{"formula": "LaY2Fe9", "sg": "R-3m", "xc": "r2SCAN", "average volume per atom [Å³ per atom]": 16.2}
{"formula": "Rb4OCl", "sg": "C2/c", "xc": "r2SCAN+rVV10", "average net Bader charge per Rb atom [e]": 0.63, "average net Bader charge per O atom [e]": -1.51, "average net Bader charge per Cl atom [e]": -0.92}